We ran PBEsol on a neutral vacancy on the Ti sublattice in hexagonal tungsten titanium carbide WTiC2 (P-6m2) (32-atom cell) and found that its electronic DOS in a window of about ±0.4 eV centered on the Fermi energy is 0.327 states/eV per atom.
When a neutral vacancy on the Nb sublattice in delta′-NNb (36-atom cell) is calculated with PBEsol, the electronic DOS in a window of about ±0.4 eV centered on the Fermi energy is 0.265 states/eV per atom.